Task: estimate the DFT-HSE06 result for substitutional As on the Ga site near the interface of Al2O3 on cation-terminated In0.5Ga0.5As(001) (9.3 Å into the In0.5Ga0.5As from interface 2, the lower cation-terminated (001) face of In0.5Ga0.5As against Al2O3, at a site bonded to 4 As) (remark: one site in one model; this method missed its lab check).
Answer: vertical charge transition level above the In0.5Ga0.5As VBM (charge +1 → 0) 0.60 eV, energy gained by relaxing the defect in charge state 0 from the geometry of charge state +1 0.15 eV, vertical charge transition level above the In0.5Ga0.5As VBM (charge 0 → +1) 0.30 eV, energy gained by relaxing the defect in charge state +1 from the geometry of charge state 0 0.15 eV and mass-weighted displacement ΔQ between charge states +1 and 0 2.6 amu^½ Å

Task: estimate the DFT-HSE06 result for Ga at the As site near the interface of pseudomorphic In0.5Ga0.5As on an InP(001) substrate (6.7 Å from interface 1 on the In0.5Ga0.5As side, at a site with 2 Ga and 2 In nearest neighbours) (remark: one site in one model; this method missed its lab check).
Answer: vertical charge transition level above the In0.5Ga0.5As VBM (charge 0 → -1) 0.72 eV, energy gained by relaxing the defect in charge state -1 from the geometry of charge state 0 0.26 eV, vertical charge transition level above the In0.5Ga0.5As VBM (charge -1 → 0) 0.23 eV, energy gained by relaxing the defect in charge state 0 from the geometry of charge state -1 0.22 eV and mass-weighted displacement ΔQ between charge states 0 and -1 5.4 amu^½ Å